1. BeCdSi2Bi4 (I-4): SG4 formation energy per atom 0.35 eV per atom
2. TiAs2S6 (R3): GW (G0W0 from PBEsol) calculated energy gap 2.48 eV
3. Rb5AuO2Te (P4/mmm): DFT-r2SCAN atomic volume 34.0 Å³/atom
4. LaNaOTe (P4/nmm), on the lattice of LaNaOSe: DD-RSH-CAM+SOC calculated energy gap 3.07 eV
5. Nb4Au (Fmmm): DFT-r2SCAN atomic volume 17.8 Å³/atom
6. ZrAgAl (I4mm): DFT-r2SCAN formation energy per atom -0.29 eV per atom
7. Ga3PAs2 (Cmc21): DFT-r2SCAN softest optical mode frequency at q = 0 (negative if unstable) 66.49 cm⁻¹, mean κ_lat (T = 300 K) 33.32 W/(m·K), average lattice thermal conductivity of the isotopically pure crystal at room temperature 34.08 W/(m·K)
8. Nb3Co (Pm-3n): DFT-PBEsol νH 0.312, longitudinal sound velocity vl (polycrystalline) 6.064 km s⁻¹, transverse sound velocity vt of the polycrystalline aggregate 3.169 km s⁻¹, ΘD (elastic) 420.8 K
9. ZrGeO4 (Cmmm): DFT-PBEsol formation energy per atom -2.56 eV per atom
10. In2Al5As5Bi2 (R3m): DFT-PBEsol (remark: without LO-TO splitting) highest Γ-point phonon frequency 353 cm⁻¹
11. PtNi3O6 (R3), +3% biaxial strain in the (0001) plane: DFT-PBEsol largest local magnetic moment (spin contribution) 1.266 μB, elastic strain energy 16.68 meV atom⁻¹, average in-plane normal stress (+ tensile, − compressive) 9.284 GPa
12. Ta3W2Mo (P3m1): PET-MAD-S 1.6 (machine-learned potential) isotropic shear modulus μ (Hill approximation) 71.65 GPa, VRH Young's modulus 190.1 GPa, single-crystal elastic constant C11 282.7 GPa, single-crystal elastic constant C12 139.0 GPa, single-crystal elastic constant C13 128.4 GPa, single-crystal elastic constant C33 290.2 GPa